First-principles data

DFT (r2SCAN) run on BaAg2S2 [P-3m1] finished: ω_max(Γ) of the simulation cell = 255.4 cm⁻¹
hybrid DFT (HSE06) run on Mg4ZnO5 [I4/mmm] finished: theoretical band gap Eg = 4.64 eV
DFT-PBEsol run on indium orthoarsenate [I41/a] finished: average electron effective mass = 0.19 m0
hybrid DFT (HSE06) run on WMoN [C2/m] (remark: doubtful: it includes the strain energy of another functional's geometry) finished: formation energy = -0.14 eV per atom
DFT (LDA) run on baria [F-43m] finished: static k value = 9.2 [experiment: BaO (rocksalt, Fm-3m): static permittivity 34]
hybrid DFT (HSE06) run on Ta2Mo [P-3m1] finished: formation energy = -0.11 eV per atom
HISS run on Nb3Ru4Al [I4/mmm] finished: theoretical band gap Eg = 0.00 eV
DD-RSH-CAM run on BeZnSeTe [P3m1], at 0.5 GPa finished: theoretical lowest direct band-gap energy E_dir = 2.639 eV
DFT-PBEsol run on SrNiSeO6 [P312], at a pressure of 2 GPa finished: lowest optical-branch frequency at the BZ center (negative for an imaginary mode) = 131.4 cm⁻¹
r2SCAN+SOC run on La2Rh [Pnnm] finished: theoretical band gap Eg = 0.00 eV
DFT (r2SCAN) run on Na2Al2OSe3 [C2] finished: static k value = 9.7
PET-MAD-S 1.6 (machine-learned potential) run on K2NaH2F [Cm], +2.4% (001) biaxial strain finished: average volume per atom = 19.1 Å³ per atom